Within PBEsol, Zr2Ti2C3 in C2/m is found to have a volume of 13.0 Å³ per atom.

Within GFN1-xTB (tight binding), Ge6Si3C in R3m is found to have a volume of 21.4 Å³ per atom.

Within mBEEF, HfIr6Sn in P4/mmm is found to have a volume of 14.8 Å³ per atom.

Within PET-OMat-S (machine-learned potential), Zn7STe6 in I-4m2 is found to have a volume of 28.1 Å³ per atom.

Ta2OsIr2NiZn2 in C222 (at 5 GPa) was studied in PBEsol, where its volume equals 14.0 Å³ per atom.

Within GAM, Cd5Se4Te in R3m is found to have a volume of 32.9 Å³ per atom.

Within HSE06, RhPt2Cu4Ni in I4/mmm is found to have a volume of 12.9 Å³ per atom.

LaAuCu2 in R3m was studied in SevenNet-l3i5 (machine-learned potential), where its volume equals 20.5 Å³ per atom.

Within PBEsol, InAlBSb3 in Cm (Cm ordering, 57% unlike pairs) is found to have a volume of 26.6 Å³ per atom.

Within PBEsol, ZrTiIr6 in Fm-3m (+1.6% uniaxial strain along [001]) is found to have a volume of 14.8 Å³ per atom.

Within WC, K2AgAuTe2 in P-6m2 is found to have a volume of 31.1 Å³ per atom.

Within r2SCAN, WSi in P213 ([111] axis strained uniaxially by +1.5%) is found to have a volume of 14.5 Å³ per atom.

Within r2SCAN, VNi2Si in P21/m (at 10 GPa) is found to have a volume of 11.0 Å³ per atom.

Within PBEsol, Hf12Te3S in P1 (under biaxial strain of +3.6% in the (001) plane) is found to have a volume of 21.6 Å³ per atom.

Within HSE06, K3AuS2 in R32 is found to have a volume of 40.3 Å³ per atom.

Within N12-SX, TaP in I41md is found to have a volume of 15.7 Å³ per atom.